- indium gallium oxide (amorphous, 1 In per 1 Ga), O atom (bonded to 2 In and 1 Ga; to 2 In and 2 Ga without the defect; 2.75 Å from the defect) at an O vacancy holding one H (charge +1; as H on metal; the missing O was bonded to 3 In and 1 Ga; nearest metals In at 2.0 Å, In at 2.1 Å, Ga at 2.4 Å, In at 2.6 Å and In at 3.8 Å): r²SCAN (remark: not checked against measurements; a learned potential made the glass; without the cell's charged background, about 0.2 eV higher per unit of positive charge; with the core hole its sign may differ) initial-state O 1s core-level shift (CLS) from the mean O binding energy in the defect-free film 0.26 eV, defect-induced initial-state shift in the O 1s binding energy of the same atom 0.11 eV
- amorphous In-Ga-Zn oxide (In:Ga:Zn = 1:1:2), O atom (bonded to 1 Ga and 3 Zn; 2.58 Å from the defect) at interstitial H (charge +1; as a hydroxyl; nearest metals Ga at 2.4 Å, Zn at 2.5 Å, Ga at 2.7 Å, Zn at 2.8 Å and In at 2.9 Å): r²SCAN (remark: not checked against measurements; a learned potential made the glass; without the cell's charged background, about 0.2 eV higher per unit of positive charge; with the core hole its sign may differ) initial-state O 1s core-level shift (CLS) from the mean O binding energy in the defect-free film 0.30 eV, defect-induced initial-state shift in the O 1s binding energy of the same atom 0.17 eV
- amorphous In-Ga-Zn-O (In:Ga:Zn = 2:1:3), O atom (neighbours Zn at 2.01 Å (which has 4 O), In at 2.13 Å (5 O), In at 2.16 Å (5 O), In at 2.23 Å (5 O); 2.6 Å from the defect) at an O vacancy holding two H (charge 0; as two H on metals; the missing O was bonded to 3 In and 1 Zn; nearest metals In at 2.0 Å, In at 2.1 Å, Zn at 2.5 Å, In at 2.6 Å and Zn at 3.2 Å): r²SCAN (remark: not checked against measurements; a learned potential made the glass; with the core hole its sign may differ) initial-state O 1s core-level shift (CLS) from the mean O binding energy in the defect-free film 0.35 eV, defect-induced initial-state shift in the O 1s binding energy of the same atom 0.33 eV
- indium gallium oxide (amorphous, 1 In per 2 Ga), O atom (bonded to 2 In and 1 Ga; to 1 In and 2 Ga without the defect; 1.91 Å from the defect) at an O vacancy (charge +2; the missing O was bonded to 2 In and 2 Ga; nearest metals In at 2.0 Å, Ga at 2.3 Å, Ga at 2.4 Å, In at 2.5 Å and In at 3.5 Å): r²SCAN (remark: not checked against measurements; a learned potential made the glass; without the cell's charged background, about 0.2 eV higher per unit of positive charge; with the core hole its sign may differ) initial-state O 1s core-level shift (CLS) from the mean O binding energy in the defect-free film -0.31 eV, defect-induced initial-state shift in the O 1s binding energy of the same atom 0.18 eV
- amorphous In-Ga oxide (In:Ga = 3:1), O atom (bonded to 1 In and 2 Ga; 3.76 Å from the defect) at interstitial H (charge -1; as a hydroxyl; nearest metals In at 2.5 Å, Ga at 2.7 Å, In at 2.8 Å, In at 2.8 Å and In at 3.1 Å): r²SCAN (remark: not checked against measurements; a learned potential made the glass; metals trap two of the electrons, and in HSE06 such forms are almost never as stable as charge +1; without the cell's charged background, about 0.2 eV higher per unit of positive charge; with the core hole its sign may differ) initial-state O 1s core-level shift (CLS) from the mean O binding energy in the defect-free film -0.23 eV, defect-induced initial-state shift in the O 1s binding energy of the same atom 0.13 eV
- amorphous In-Ga-Zn-O (In:Ga:Zn = 5:1:3), O atom (bonded to 2 In and 2 Zn; 2.70 Å from the defect) at interstitial H (charge -1; as H on metal; nearest metals In at 1.8 Å, In at 1.9 Å, Zn at 2.7 Å, Zn at 3.4 Å and In at 3.4 Å): r²SCAN (remark: not checked against measurements; a learned potential made the glass; usually not the lowest form at this charge; includes a lasting rearrangement of the glass; without the cell's charged background, about 0.2 eV higher per unit of positive charge; with the core hole its sign may differ) initial-state O 1s core-level shift (CLS) from the mean O binding energy in the defect-free film 0.20 eV, defect-induced initial-state shift in the O 1s binding energy of the same atom -0.09 eV
- indium gallium oxide (amorphous, 1 In per 5 Ga), O atom (bonded to 1 In and 2 Ga; 2.67 Å from the defect) at an O vacancy (charge 0; the missing O was bonded to 3 Ga; nearest metals Ga at 1.9 Å, Ga at 2.2 Å, Ga at 2.4 Å, Ga at 2.6 Å and Ga at 3.9 Å): r²SCAN (remark: not checked against measurements; a learned potential made the glass; with the core hole its sign may differ) initial-state O 1s core-level shift (CLS) from the mean O binding energy in the defect-free film -0.34 eV, defect-induced initial-state shift in the O 1s binding energy of the same atom 0.04 eV
- amorphous In-Zn oxide (In:Zn = 5:1), O atom (bonded to 3 In and 1 Zn; 3.65 Å from the defect) at an O vacancy (charge +2; the missing O was bonded to 3 In and 1 Zn; nearest metals Zn at 2.1 Å, In at 2.4 Å, In at 2.5 Å, In at 2.6 Å and In at 3.1 Å): r²SCAN (remark: not checked against measurements; a learned potential made the glass; without the cell's charged background, about 0.2 eV higher per unit of positive charge; with the core hole its sign may differ) initial-state O 1s core-level shift (CLS) from the mean O binding energy in the defect-free film -0.27 eV, defect-induced initial-state shift in the O 1s binding energy of the same atom 0.07 eV
- amorphous In-Ga-Zn-O (In:Ga:Zn = 1:3:2), O atom (bonded to 2 Ga and 2 Zn; 3.01 Å from the defect) at an O vacancy (charge 0; the missing O was bonded to 2 Ga and 1 Zn; nearest metals Ga at 1.5 Å, Ga at 1.6 Å, Zn at 1.9 Å, Ga at 3.5 Å and Zn at 3.5 Å): r²SCAN (remark: not checked against measurements; a learned potential made the glass; with the core hole its sign may differ) initial-state O 1s core-level shift (CLS) from the mean O binding energy in the defect-free film 0.83 eV, defect-induced initial-state shift in the O 1s binding energy of the same atom 0.20 eV
- indium zinc oxide (amorphous, 1 In per 3 Zn), O atom (bonded to 4 Zn; 3.55 Å from the defect) at an O vacancy (charge 0; the missing O was bonded to 4 Zn; nearest metals Zn at 1.6 Å, Zn at 1.8 Å, Zn at 1.9 Å, Zn at 2.1 Å and Zn at 3.5 Å): r²SCAN (remark: not checked against measurements; a learned potential made the glass; with the core hole its sign may differ) initial-state O 1s core-level shift (CLS) from the mean O binding energy in the defect-free film 0.33 eV, defect-induced initial-state shift in the O 1s binding energy of the same atom 0.09 eV
- amorphous In-Ga-Zn-O (In:Ga:Zn = 2:1:1), O atom (bonded to 2 In and 2 Zn; 3.98 Å from the defect) at interstitial H (charge -1; as a hydroxyl; nearest metals Ga at 2.4 Å, In at 2.5 Å, Ga at 2.7 Å, Zn at 2.7 Å and In at 2.7 Å): r²SCAN (remark: not checked against measurements; a learned potential made the glass; metals trap two of the electrons, and in HSE06 such forms are almost never as stable as charge +1; includes a lasting rearrangement of the glass; without the cell's charged background, about 0.2 eV higher per unit of positive charge; with the core hole its sign may differ) initial-state O 1s core-level shift (CLS) from the mean O binding energy in the defect-free film 0.70 eV, defect-induced initial-state shift in the O 1s binding energy of the same atom -0.04 eV
- amorphous In-Ga-Zn-O (In:Ga:Zn = 1:2:1), O atom (bonded to 1 In and 2 Ga; 3.39 Å from the defect) at interstitial H (charge -1; as a hydroxyl; nearest metals Zn at 2.5 Å, Zn at 2.5 Å, Ga at 2.6 Å, Ga at 2.6 Å and Ga at 2.9 Å): r²SCAN (remark: not checked against measurements; a learned potential made the glass; metals trap two of the electrons, and in HSE06 such forms are almost never as stable as charge +1; includes a lasting rearrangement of the glass; without the cell's charged background, about 0.2 eV higher per unit of positive charge; with the core hole its sign may differ) initial-state O 1s core-level shift (CLS) from the mean O binding energy in the defect-free film -0.23 eV, defect-induced initial-state shift in the O 1s binding energy of the same atom 0.23 eV
- gallium zinc oxide (amorphous, 2 Ga per 1 Zn), O atom (bonded to 2 Ga and 1 Zn; to 2 Ga without the defect; 3.55 Å from the defect) at an O vacancy holding one H (charge +1; as H on metal; the missing O was bonded to 2 Ga and 1 Zn; nearest metals Ga at 1.7 Å, Zn at 3.0 Å, Ga at 3.0 Å, Ga at 3.2 Å and Ga at 3.5 Å): r²SCAN (remark: not checked against measurements; a learned potential made the glass; includes a lasting rearrangement of the glass; without the cell's charged background, about 0.2 eV higher per unit of positive charge; with the core hole its sign may differ) initial-state O 1s core-level shift (CLS) from the mean O binding energy in the defect-free film 0.24 eV, defect-induced initial-state shift in the O 1s binding energy of the same atom 0.55 eV
- indium zinc oxide (amorphous, 2 In per 1 Zn), O atom (bonded to 2 In and 2 Zn; 2.75 Å from the defect) at an O vacancy holding two H (charge +2; as one H on metal and a hydroxyl; the missing O was bonded to 3 In and 1 Zn; nearest metals In at 2.1 Å, In at 2.1 Å, In at 2.6 Å, Zn at 2.9 Å and In at 3.2 Å): r²SCAN (remark: not checked against measurements; a learned potential made the glass; without the cell's charged background, about 0.2 eV higher per unit of positive charge; with the core hole its sign may differ) initial-state O 1s core-level shift (CLS) from the mean O binding energy in the defect-free film 0.30 eV, defect-induced initial-state shift in the O 1s binding energy of the same atom 0.16 eV
- indium gallium oxide (amorphous, 2 In per 1 Ga), O atom (bonded to 2 In and 2 Ga; to 1 In and 2 Ga without the defect; 2.46 Å from the defect) at interstitial H (charge -1; as a hydroxyl; nearest metals Ga at 2.3 Å, Ga at 2.4 Å, In at 2.6 Å, In at 2.8 Å and Ga at 3.0 Å): r²SCAN (remark: not checked against measurements; a learned potential made the glass; it may ionize in a larger cell; metals trap two of the electrons, and in HSE06 such forms are almost never as stable as charge +1; includes a lasting rearrangement of the glass; without the cell's charged background, about 0.2 eV higher per unit of positive charge; with the core hole its sign may differ) initial-state O 1s core-level shift (CLS) from the mean O binding energy in the defect-free film 0.15 eV, defect-induced initial-state shift in the O 1s binding energy of the same atom 0.01 eV
- gallium zinc oxide (amorphous, 1 Ga per 5 Zn), O atom (bonded to 2 Ga and 2 Zn; 2.94 Å from the defect) at interstitial H (charge +1; as a hydroxyl; nearest metals Zn at 2.5 Å, Zn at 2.5 Å, Ga at 2.7 Å, Zn at 2.9 Å and Zn at 3.3 Å): r²SCAN (remark: not checked against measurements; a learned potential made the glass; without the cell's charged background, about 0.2 eV higher per unit of positive charge; with the core hole its sign may differ) initial-state O 1s core-level shift (CLS) from the mean O binding energy in the defect-free film 0.84 eV, defect-induced initial-state shift in the O 1s binding energy of the same atom -0.07 eV
- indium zinc oxide (amorphous, 1 In per 2 Zn), O atom (bonded to 1 In and 3 Zn; 3.76 Å from the defect) at an O vacancy holding one H (charge -1; as H on metal; the missing O was bonded to 2 In and 2 Zn; nearest metals Zn at 1.9 Å, In at 1.9 Å, Zn at 2.4 Å, In at 2.6 Å and Zn at 3.0 Å): r²SCAN (remark: not checked against measurements; a learned potential made the glass; it may ionize in a larger cell; metals trap two of the electrons, and in HSE06 such forms are almost never as stable as charge +1; without the cell's charged background, about 0.2 eV higher per unit of positive charge; with the core hole its sign may differ) initial-state O 1s core-level shift (CLS) from the mean O binding energy in the defect-free film 0.31 eV, defect-induced initial-state shift in the O 1s binding energy of the same atom 0.06 eV
- amorphous In-Ga-Zn-O (In:Ga:Zn = 3:2:1), O atom (neighbours Ga at 1.86 Å (which has 5 O), Ga at 1.90 Å (5 O), In at 2.27 Å (6 O)), quenched structure 8, no defects: r²SCAN (remark: not checked against measurements; a learned potential made the glass) initial-state O 1s core-level shift (CLS) from the mean O binding energy in the defect-free film -0.54 eV
- amorphous In-Ga-Zn-O (In:Ga:Zn = 3:1:2), O atom (bonded to 3 In and 1 Zn; 3.81 Å from the defect) at interstitial H (charge -1; as a hydroxyl; nearest metals Ga at 2.3 Å, Zn at 2.5 Å, In at 2.6 Å, In at 2.8 Å and Zn at 2.8 Å): r²SCAN (remark: not checked against measurements; a learned potential made the glass; it may ionize in a larger cell; metals trap two of the electrons, and in HSE06 such forms are almost never as stable as charge +1; without the cell's charged background, about 0.2 eV higher per unit of positive charge; with the core hole its sign may differ) initial-state O 1s core-level shift (CLS) from the mean O binding energy in the defect-free film -0.06 eV, defect-induced initial-state shift in the O 1s binding energy of the same atom 0.02 eV
- amorphous In-Ga-Zn-O (In:Ga:Zn = 1:3:6), O atom (bonded to 1 In, 2 Ga and 1 Zn; to 1 In, 1 Ga and 2 Zn without the defect; 3.72 Å from the defect) at an O vacancy (charge +2; the missing O was bonded to 2 Ga and 1 Zn; nearest metals Ga at 2.0 Å, Zn at 2.5 Å, Zn at 3.1 Å, Ga at 3.2 Å and Zn at 3.4 Å): r²SCAN (remark: not checked against measurements; a learned potential made the glass; includes a lasting rearrangement of the glass; without the cell's charged background, about 0.2 eV higher per unit of positive charge; with the core hole its sign may differ) initial-state O 1s core-level shift (CLS) from the mean O binding energy in the defect-free film -0.05 eV, defect-induced initial-state shift in the O 1s binding energy of the same atom 0.05 eV
- amorphous In-Ga-Zn-O (In:Ga:Zn = 1:1:4), O atom (bonded to 4 Zn; 3.55 Å from the defect) at an O vacancy with one H 3.4 Å away (charge -1; as H on metal; the missing O was bonded to 1 Ga and 2 Zn; the metals nearest to the vacant site are Zn at 1.6 Å, Zn at 1.7 Å, Zn at 2.1 Å, Zn at 2.2 Å and Zn at 3.3 Å): r²SCAN (remark: not checked against measurements; a learned potential made the glass; it may ionize in a larger cell; metals trap two of the electrons, and in HSE06 such forms are almost never as stable as charge +1; includes a lasting rearrangement of the glass; without the cell's charged background, about 0.2 eV higher per unit of positive charge; with the core hole its sign may differ) initial-state O 1s core-level shift (CLS) from the mean O binding energy in the defect-free film -0.48 eV, defect-induced initial-state shift in the O 1s binding energy of the same atom -0.02 eV
- am-Ga₂O₃, O atom (bonded to 3 Ga; 3.17 Å from the defect) at an O vacancy (charge 0; the missing O was bonded to 2 Ga; nearest metals Ga at 1.4 Å, Ga at 1.6 Å, Ga at 2.7 Å, Ga at 3.6 Å and Ga at 3.6 Å): r²SCAN (remark: not checked against measurements; a learned potential made the glass; with the core hole its sign may differ) initial-state O 1s core-level shift (CLS) from the mean O binding energy in the defect-free film -0.06 eV, defect-induced initial-state shift in the O 1s binding energy of the same atom -0.10 eV
- amorphous In-Ga-Zn-O (In:Ga:Zn = 2:3:1), O atom (bonded to 3 In and 1 Ga; 2.73 Å from the defect) at interstitial H (charge +1; as a hydroxyl; nearest metals In at 2.5 Å, In at 2.6 Å, In at 2.8 Å, In at 2.9 Å and Ga at 3.1 Å): r²SCAN (remark: not checked against measurements; a learned potential made the glass; without the cell's charged background, about 0.2 eV higher per unit of positive charge; with the core hole its sign may differ) initial-state O 1s core-level shift (CLS) from the mean O binding energy in the defect-free film -0.18 eV, defect-induced initial-state shift in the O 1s binding energy of the same atom 0.07 eV
- gallium zinc oxide (amorphous, 1 Ga per 1 Zn), O atom (bonded to 2 Ga and 1 Zn; 2.57 Å from the defect) at an O vacancy with one H 4.0 Å away (charge -1; as H on metal; the missing O was bonded to 2 Ga and 2 Zn; the metals nearest to the vacant site are Ga at 1.3 Å, Zn at 1.8 Å, Zn at 2.1 Å, Zn at 3.2 Å and Zn at 3.4 Å): r²SCAN (remark: not checked against measurements; a learned potential made the glass; metals trap two of the electrons; without the cell's charged background, about 0.2 eV higher per unit of positive charge; with the core hole its sign may differ) initial-state O 1s core-level shift (CLS) from the mean O binding energy in the defect-free film -0.36 eV, defect-induced initial-state shift in the O 1s binding energy of the same atom -0.08 eV
- amorphous Ga-Zn oxide (Ga:Zn = 5:1), O atom (bonded to 2 Ga and 1 Zn; 2.49 Å from the defect) at interstitial H (charge -1; as a hydroxyl; nearest metals Ga at 2.4 Å, Ga at 2.5 Å, Ga at 2.9 Å, Ga at 3.0 Å and Ga at 3.2 Å): r²SCAN (remark: not checked against measurements; a learned potential made the glass; metals trap two of the electrons; includes a lasting rearrangement of the glass; without the cell's charged background, about 0.2 eV higher per unit of positive charge; with the core hole its sign may differ) initial-state O 1s core-level shift (CLS) from the mean O binding energy in the defect-free film -0.06 eV, defect-induced initial-state shift in the O 1s binding energy of the same atom 0.10 eV
- am-InGaZnO₄, O atom (bonded to 2 In and 1 Zn; 3.61 Å from the defect) at an O vacancy (charge +2; the missing O was bonded to 2 Ga and 1 Zn; nearest metals Zn at 2.1 Å, Ga at 2.4 Å, Zn at 2.9 Å, Ga at 2.9 Å and In at 3.1 Å): r²SCAN (remark: not checked against measurements; a learned potential made the glass; without the cell's charged background, about 0.2 eV higher per unit of positive charge; with the core hole its sign may differ) initial-state O 1s core-level shift (CLS) from the mean O binding energy in the defect-free film -0.41 eV, defect-induced initial-state shift in the O 1s binding energy of the same atom 0.00 eV
- amorphous In-Ga-Zn-O (In:Ga:Zn = 5:1:6), O atom (bonded to 2 In and 2 Zn; 2.96 Å from the defect) at an O vacancy (charge 0; the missing O was bonded to 1 In and 2 Zn; nearest metals In at 1.3 Å, Zn at 1.7 Å, Zn at 2.7 Å, Zn at 2.8 Å and Zn at 3.2 Å): r²SCAN (remark: not checked against measurements; a learned potential made the glass; includes a lasting rearrangement of the glass; with the core hole its sign may differ) initial-state O 1s core-level shift (CLS) from the mean O binding energy in the defect-free film -0.12 eV, defect-induced initial-state shift in the O 1s binding energy of the same atom 0.09 eV
- amorphous In-Ga-Zn oxide (In:Ga:Zn = 2:1:2), O atom (bonded to 1 In and 2 Zn; 3.53 Å from the defect) at an O vacancy holding one H (charge -1; as H on metal; the missing O was bonded to 1 In, 1 Ga and 1 Zn; nearest metals Ga at 1.5 Å, Zn at 1.9 Å, In at 2.0 Å, Zn at 3.4 Å and Zn at 3.7 Å): r²SCAN (remark: not checked against measurements; a learned potential made the glass; it may ionize in a larger cell; metals trap two of the electrons, and in HSE06 such forms are almost never as stable as charge +1; without the cell's charged background, about 0.2 eV higher per unit of positive charge; with the core hole its sign may differ) initial-state O 1s core-level shift (CLS) from the mean O binding energy in the defect-free film -0.42 eV, defect-induced initial-state shift in the O 1s binding energy of the same atom -0.04 eV
- amorphous In-Zn oxide (In:Zn = 1:1), O atom (bonded to 3 In and 1 Zn; 3.06 Å from the defect) at interstitial H (charge -1; as H on metal; nearest metals Zn at 1.6 Å, In at 1.9 Å, Zn at 2.2 Å, In at 3.2 Å and In at 3.2 Å): r²SCAN (remark: not checked against measurements; a learned potential made the glass; usually not the lowest form at this charge; without the cell's charged background, about 0.2 eV higher per unit of positive charge; with the core hole its sign may differ) initial-state O 1s core-level shift (CLS) from the mean O binding energy in the defect-free film 0.23 eV, defect-induced initial-state shift in the O 1s binding energy of the same atom -0.23 eV
- amorphous In-Ga-Zn oxide (In:Ga:Zn = 10:1:1), O atom (bonded to 4 In; 2.60 Å from the defect) at interstitial H (charge +1; as a hydroxyl; nearest metals Ga at 2.4 Å, In at 2.6 Å, In at 2.8 Å, In at 2.9 Å and Zn at 3.2 Å): r²SCAN (remark: not checked against measurements; a learned potential made the glass; includes a lasting rearrangement of the glass; without the cell's charged background, about 0.2 eV higher per unit of positive charge; with the core hole its sign may differ) initial-state O 1s core-level shift (CLS) from the mean O binding energy in the defect-free film -0.35 eV, defect-induced initial-state shift in the O 1s binding energy of the same atom 0.05 eV
- gallium zinc oxide (amorphous, 1 Ga per 2 Zn), O atom (bonded to 2 Ga and 2 Zn; 3.74 Å from the defect) at an O vacancy with one H 4.0 Å away (charge -1; as H on metal; the missing O was bonded to 1 Ga and 2 Zn; the metals nearest to the vacant site are Zn at 1.4 Å, Zn at 1.7 Å, Ga at 2.1 Å, Ga at 3.1 Å and Zn at 3.2 Å): r²SCAN (remark: not checked against measurements; a learned potential made the glass; metals trap two of the electrons, and in HSE06 such forms are almost never as stable as charge +1; without the cell's charged background, about 0.2 eV higher per unit of positive charge; with the core hole its sign may differ) initial-state O 1s core-level shift (CLS) from the mean O binding energy in the defect-free film 0.41 eV, defect-induced initial-state shift in the O 1s binding energy of the same atom 0.08 eV
- amorphous In-Ga-Zn-O (In:Ga:Zn = 3:1:1), O atom (bonded to 4 In; 3.49 Å from the defect) at an O vacancy (charge +2; the missing O was bonded to 2 In and 2 Zn; nearest metals Zn at 2.2 Å, In at 2.5 Å, Zn at 2.6 Å, In at 2.7 Å and Zn at 3.6 Å): r²SCAN (remark: not checked against measurements; a learned potential made the glass; without the cell's charged background, about 0.2 eV higher per unit of positive charge; with the core hole its sign may differ) initial-state O 1s core-level shift (CLS) from the mean O binding energy in the defect-free film 0.78 eV, defect-induced initial-state shift in the O 1s binding energy of the same atom 0.18 eV